Computed values

HCO(a) → CO(a) + H(a) on the Rh(100) facet by rev-vdW-DF2 → dTS(C-H), breaking bond 1.43 Å, magnitude of the TS imaginary frequency with the slab atoms held fixed 640 cm^-1, net adsorbate charge at the transition state from Bader analysis -0.46 e, zero-point vibrational energy correction to the forward reaction barrier -0.14 eV
am-InGaZnO4, O atom (neighbours Ga at 1.91 Å (which has 5 O), Zn at 2.01 Å (4 O), In at 2.18 Å (6 O); 2.69 Å from the defect) at an O vacancy with one H 2.7 Å away (charge 0; as H on metal; the missing O was bonded to 1 In, 1 Ga and 1 Zn; the metals nearest to the vacant site are In at 2.0 Å, Zn at 2.1 Å, Zn at 2.3 Å, Zn at 3.1 Å and In at 3.2 Å) by LAK on r2SCAN geometries (remark: a learned potential made the glass; the structure isn't a minimum in HSE06; it may ionize in a larger cell; this form is never the stable one in HSE06) → spin-up minus spin-down s-electron count in the atomic PAW sphere 0.010 electrons, np↑ − np↓ within the atomic PAW sphere 0.045 electrons
near-interface Ga vacancy in a pseudomorphic Al0.25Ga0.75N/GaN(0001) heterostructure, 4.2 Å into the Al0.25Ga0.75N from interface 1, the Ga face, (0001), of GaN against Al0.25Ga0.75N by TASK (remark: one site in one model; shallow levels aren't counted; the defect moves or rebonds away from this site) → equilibrium charge state with EF = E_VBM of GaN 3 e, q (EF at GaN CBM) -3 e
cubic BN in F-43m, #216, B knock-on, bonded to 4 N, 184-atom cell at 0 K, kicked along [-1 0.15 0.55], 46° from pointing at a bonded neighbour, on a line that passes 0.7 Å from the N atom 2.9 Å ahead by r2SCAN molecular dynamics (remark: not checked against measurements; from the kinematics of one head-on collision with a free atom) → lowest H ion impact energy that can deliver the threshold recoil for any residual damage 298 eV, lowest He ion impact energy that can deliver the threshold recoil for any residual damage 118 eV, lowest B ion impact energy that can deliver the threshold recoil for any residual damage 93.0 eV, lowest F ion impact energy that can deliver the threshold recoil for any residual damage 101 eV, lowest Ar ion impact energy that can deliver the threshold recoil for any residual damage 139 eV, lowest As ion impact energy that can deliver the threshold recoil for any residual damage 211 eV
W replacing Ga near the amorphous SiO2/amorphous InGaZnO4 interface (structural model 2), 1.8 Å into the amorphous InGaZnO4 from interface 1 by TASK (remark: one site in one model; shallow levels aren't counted; includes a wider rearrangement of the stack) → lowest-formation-energy charge state across the whole amorphous InGaZnO4 band gap 3 e
tetragonal MoSi2 in I4/mmm, #139, V impurity, rich limits set by the pure elements or spontaneous vacancies, ignoring other compounds by optB86b-vdW on r2SCAN geometries (remark: the same calculation in r2SCAN missed its lab check; may not be converged with the cell's size; this route is in doubt) → Mo-rich equilibrium activation enthalpy of diffusion via V_Mo, with its most stable site as the zero of energy 9.52 eV, activation energy for Mo-vacancy-mediated diffusion at equilibrium under Si-rich conditions, referenced to the most stable site 8.15 eV
interstitial O near the interface of orthorhombic Hf0.5Zr0.5O2(100) on amorphous SiO2, 1.0 Å into the amorphous SiO2 from interface 2, bonded to 1 O at charge +2, bonded to 1 Hf + 1 Si at charge -2 by HSE06 (remark: one site in one model; a metastable level; includes a wider rearrangement of the stack; this method missed its lab check) → thermodynamic transition level (+1/0) with respect to the valence band maximum of orthorhombic Hf0.5Zr0.5O2 2.83 eV, trap depth ε(+1/0) below the o-Hf0.5Zr0.5O2 CBM 2.74 eV, trap energy ET − EV for the +1/0 transition, with respect to the a-SiO2 valence band 3.30 eV, E_CBM(a-SiO2) − ε(+1/0) 4.17 eV
F-substituted 2H-MoTe2 (P63/mmc, 6.25% of the Te sublattice, 1.6×10²¹ dopants/cm³), bulk layered crystal, periodic array of neutral dopants, at the undoped r2SCAN+rVV10 lattice, site symmetry 3m, no spin-orbit coupling by HSE06 on r2SCAN+rVV10 geometries (remark: not checked against measurements; another form is close in energy, and other methods may prefer it; one dopant per cell can't show mixed charge states) → number of mobile carriers per dopant in the bands of the host 0.00
alpha-Ge, Ga_Ge-V_Ge pair, in its lowest form at each charge by HSE06 → formation energy change ΔE_form at the VBM for defect charge -2 and a -1.5% hydrostatic change in cell volume -100 meV, formation energy change ΔE_form at the VBM for defect charge -2 and a +1.5% hydrostatic change in cell volume 75 meV, change in defect formation energy at +2% biaxial strain in the (001) plane, most favorable orientation, charge state -2, Fermi level at the VBM -347 meV, formation enthalpy change of the defect in charge state -2 with uniaxial loading along [110] to -1% strain, preferred orientation, Fermi energy at the valence-band edge -210 meV, formation enthalpy change of the defect in charge state -2 with uniaxial loading along [110] to +1% strain, preferred orientation, Fermi energy at the valence-band edge -120 meV
Ru(EtCp)2 adsorbed on chlorinated rutile TiO2(110), with 2.6 terminal Cl and 2.6 bridging Cl per nm², coverage 0.87 per nm², intact by r2SCAN+rVV10 (remark: the gap nearly closes, so it's sensitive to the cell and method) → closest-contact distance between adsorbate H and surface Ti atoms not bonded to each other 2.71 Å, largest change in Ru-C bond length on adsorption 0.040 Å
HfZrO4 in Pc, Sc on Hf's site next to interstitial H, polar orthorhombic phase, Hf and Zr in alternate (001) planes, charge -1, spin 1/2, about C1 symmetry, nucleus: Zr with 7 O at 2.05 to 2.25 Å, 3.54 Å from the atom with the most spin by HSE06 (remark: hardly checked against measurements for such a metal; this charge is never the stable one; much of the isotropic part may be the PAW potential's error; the isotropic part is numerically unsure by about 3 MHz; the orbital term is left out, and may be large; the isotropic part lacks core polarization) → A(⁹¹Zr) principal value (smallest in magnitude) -11.5 MHz, intermediate-magnitude principal value of the ⁹¹Zr hyperfine tensor -13.5 MHz, ⁹¹Zr hyperfine interaction tensor eigenvalue of greatest magnitude -15.1 MHz
B1 MgO, Au_Mg, net spin 1 μB at charge +2 and 2 μB at charge +1 by DD-r2SCAN (remark: the spin is unsure; a lower electronic state was found; such values missed their lab check) → emission bandwidth at 0 K for electron capture by a center of charge +2 0.86 eV
wurtzite AlN in P63mc, #186, Si_Al-Ti_Al pair, in its lowest form at each charge by r2SCAN (remark: not checked against measurements) → minimum eigenvalue of the elastic dipole tensor P(q = -1), electron chemical potential at the VBM (positive for a defect that expands the host) -2.8 eV, middle eigenvalue of the elastic dipole tensor, charge state -1, EF at the valence band maximum (positive for lattice expansion) 11.1 eV, highest principal component of the elastic dipole tensor, P_max (charge state -1, Fermi level at the valence band maximum, positive for expansion of the host) 14.2 eV
gas-phase dissociative electron attachment e⁻ + Hf(CF3)(NMe2)3 → Hf(NMe2)3⁻ + CF3 by r2SCAN-D4//ωB97X-D3(BJ) (remark: not checked against measurements) → 0 K thermochemical limit for the reaction 3.45 eV
wurtzite ZnO with Ca on 50% of the cation sites, stress-free, one quasi-random Zn24Ca24O48 cell, single domain by r2SCAN (remark: the same calculation in r2SCAN+rVV10 missed its lab check; uncertain, as one strain is very soft) → piezoelectric strain constant d33 65.8 pm/V, piezoelectric strain constant d31 -23.4 pm/V, piezoelectric strain constant d15 -4.7 pm/V
tetragonal Al2SbAs in P-4m2, #115, Sn_As, an ordered alloy by r2SCAN+rVV10 (remark: this charge state isn't settled) → tin Bader net charge at a total defect charge of +1 -1.39 e
a single Nb adatom on Pd(111) by PBEsol (remark: the same calculation in r2SCAN+rVV10 missed its lab check on metal adatoms) → adatom adsorption energy E_ads (gas-phase atom as zero, negative if bound) -7.080 eV
H_i defect in amorphous In-Ga-Mg oxide, cation ratio In:Ga:Mg = 1:1:1, 154-atom sample no. 4 by HSE06 (relaxed in HSE06) (remark: a learned potential made the glass; not checked against measurements; the RPA puts such levels lower in energy) → level depth EC − ε(+1/-1) with each charge at its own most stable site (charge -1 limited to the hydride form) -0.55 eV, defect level +1/-1 below EC (positive = below the CBM), with each charge state at its minimum-energy site -0.20 eV
La-substituted Pbca ZrO2 (antipolar orthorhombic), La/(all cations) = 6.25%, compensating O vacancy site fraction = 1.56%, clamped to the polar phase's (111) plane at -2% biaxial strain, in its own lowest orientation, one quasi-random Zr30La2O63 cell by r2SCAN+rVV10 (remark: not checked against measurements) → computed band gap (counting any defect levels) 3.8 eV
m-HfO2, Ti_Hf-Zr_Hf pair, charge -1, spin 1/2, about C1 symmetry, nucleus: Zr with 7 O at 2.03 to 2.29 Å, part of the defect, 3.85 Å from the atom with the most spin by HSE06 (remark: hardly checked against measurements for such a metal; the isotropic part lacks core polarization) → anisotropic component (A∥ − A_iso)/2 of the ⁹¹Zr hyperfine tensor -0.24 MHz
amorphous In-Ga-Zn-O (In:Ga:Zn = 2:1:1), 19 O atoms (those within 4 Å of the defect) at an O vacancy with one H 2.9 Å away (charge -1; as H on metal; the missing O was bonded to 2 In, 1 Ga and 1 Zn; the metals nearest to the vacant site are Ga at 1.6 Å, In at 1.9 Å, Zn at 2.3 Å, In at 2.3 Å and Zn at 3.0 Å) by r2SCAN (remark: not checked against measurements; a learned potential made the glass; it may ionize in a larger cell; metals trap two of the electrons, and in HSE06 such forms are almost never as stable as charge +1; without the cell's charged background, about 0.2 eV higher per unit of positive charge) → average initial-state O 1s BE shift vs. the same atoms in the defect-free cell -0.08 eV
beta-Si3N4 in P63/m, #176, Ti_Si-V_N pair, on the N site with 3 Si neighbours at a mean 1.73 Å, net spin 0 μB at charge +3 and 1 μB at charge +2, in a metastable form at charge +3 by r2SCAN (remark: one charge is never the lowest (negative U); one charge would lose its carrier to a band) → generalised configuration coordinate offset ΔQ between the +3 and +2 charge states 3.50 amu^½ Å, largest atom displacement on changing charge state, +3/+2 0.56 Å
the gas-phase insertion SiH(CH3)3 + SiHCl → CH3SiH(CH3)SiHClCH3 by r2SCAN-D4//ωB97X-D3(BJ) (remark: the same calculation in ωB97M-V missed its lab check on activation energies) → enthalpy of activation at 298 K (singlet pathway, from separated reactants) 41.7 kJ mol⁻¹
Mo(110)-(2×1)-O (θ = 1/2, 3-fold hollow sites), C atom (bonded to 3 H and C; one of 4 alike) of intact adsorbed Si(OEt)4, coverage 0.89 per nm² by PBEsol ΔSCF on r2SCAN+rVV10 geometries (remark: its lab check passed, but had no case like this; at best metastable, as a reacted form is lower; the hole is probably overscreened in this small cell) → BE(C 1s) relative to the Fermi edge with single-line experimental calibration 285.15 eV
amorphous In-Zn oxide (In:Zn = 1:3), Zn atom (bonded to 4 O; 3.82 Å from the defect) at interstitial H (charge +1; as a hydroxyl; nearest metals Zn at 2.4 Å, Zn at 2.5 Å, In at 2.6 Å, In at 2.9 Å and Zn at 2.9 Å) by r2SCAN (remark: not checked against measurements; a learned potential made the glass; includes a lasting rearrangement of the glass; without the cell's charged background, about 0.2 eV higher per unit of positive charge; with the core hole its sign may differ) → Zn 1s binding energy shift in the initial-state approximation, relative to the Zn mean in the pristine film -0.12 eV, initial-state zinc 1s core-electron binding energy minus that of the same atom without the defect 0.20 eV
Si3H8 on δ-Ni2Si(100) in the b < a < c setting, Ni-terminated, precovered with PF3 (2.9 nm⁻²), 1.05 nm² cell by rev-vdW-DF2 (remark: this method missed its lab check on clean surfaces; the layer rearranges into a higher form than its reference, and a lower one may exist; an adsorbate has partly split; it may split as it lands) → adsorption energy ΔE_ads (exothermic negative) -3.05 eV, E_ads − E_ads(clean surface), positive if weaker 0.45 eV
first transition state in the aqueous oxidation of the Si-Ge bond of Si(GeH3)(OH)2-GeH3 (a cluster model of SiGe) by H2O2, 2 further explicit waters, etchant at 1 mol/L, multistep oxidation; at this point: Si-O forms and 2 H transfers by ωB97M-V/SMD//B3LYP-D4 → Si-Ge Wiberg bond order (bond to the leaving group) 0.89, IAO charge on the central Si atom 1.16 e, partial charge on the leaving germanium from intrinsic atomic orbital analysis 0.15 e, bond order (Wiberg) of the nascent Si–O bond 0.41
a-SiO2 surface at a coverage of 4.1 F nm⁻², etch step (*O)SiF3 + ClF3(g) → *OClF2 + SiF4(g) (ClF3 breaking the last Si-O back bond; once the site has reacted with 2 HF), at the Si that starts bonded to F at 1.56, F at 1.57, F at 1.57 and O at 1.60 Å, whose 1.60 Å bond breaks, 1.45 nm² cell by r2SCAN+rVV10 (remark: one patch of a glass that a learned potential made; one site of one small amorphous model; the surface is metastable, as it has a lower form) → d(O–Cl) of the new bond in the product 1.76 Å
cubic IrAl in Pm-3m, #221, vacancy-mediated Zr diffusion, on Al's site, paired with a vacancy of Al by RPBE on r2SCAN geometries (remark: not checked against measurements) → Eb(solute–vacancy), with Eb > 0 for attraction 0.12 eV
substitutional B on a Si site at the tetragonal MoSi2(110)/β-Si3N4(0001) coincidence interface, one solute atom per 0.53 nm², matched at 3:1 surface cells, rotated by 29.9°, Si3N4 strained by 3.1% and 2.8% by r2SCAN (remark: not checked against measurements; an idealized interface, with no sites tried inside the Si3N4; the fracture surfaces are metastable) → energy to move a solute from a substitutional site in bulk MoSi2 to the MoSi2 fracture surface (negative if bound) -0.50 eV
reaction WH2Cp2(g) + 13 O2(g) → W(s) + 10 CO2(g) + 6 H2O(g) by r2SCAN+rVV10//rev-vdW-DF2 (remark: this method missed its lab check, putting depositions too far uphill) → ΔE_rxn (electronic) -54.95 eV, thermodynamic driving force as ΔG of reaction at 200 °C, each gas at 1 bar -55.59 eV, thermodynamic driving force as ΔG of reaction at 300 °C, each gas at 1 bar -55.83 eV, thermodynamic driving force as ΔG of reaction at 400 °C, each gas at 1 bar -56.08 eV
loss of H⁺ from [La(C2H3O2)(H2O)8]²⁺ to form [La(C2H3O2)(OH)(H2O)7]⁺ in aqueous solution, ligand, in any protonation state: acetate by PBE0-D3(BJ)/SMD//B3LYP-D4 with 12 explicit outer waters (remark: the same calculation in ωB97M-V/SMD missed its lab check; the method's mean absolute error on like measurements is 2.2 log units) → pKa (25 °C) 8.5